amorphous InGaZnO4, Ga atom (bonded to 4 O; 3.38 Å from the defect) at interstitial H (charge -1; as a hydroxyl; nearest metals Zn at 2.4 Å, Zn at 2.6 Å, In at 2.8 Å, In at 2.8 Å and In at 2.9 Å) / r²SCAN (remark: not checked against measurements; a learned potential made the glass; it may ionize in a larger cell; metals trap two of the electrons, and in HSE06 such forms are almost never as stable as charge +1; without the cell's charged background, about 0.2 eV higher per unit of positive charge; with the core hole its sign may differ) / initial-state Ga 1s core-level binding energy shift relative to the Ga average in the defect-free film: -0.18 eV / initial-state contribution to the Ga 1s binding energy shift, referenced to the same atom with no defect present: 0.20 eV